First-principles data

* Ta3Mo3N4 (P4mm), +0.5% uniaxial strain along [110]: r2SCAN (remark: without LO-TO splitting) ω_max(Γ) 615 1/cm